First-principles data

[r2SCAN+rVV10] CaHg3 (space group P63/mmc): mass density = 11.19 g cm⁻³, formation energy with respect to competing phases = -29 meV per atom, atomisation energy per atom = 1.57 eV per atom, Fermi-level density of states = 0.40 per eV per atom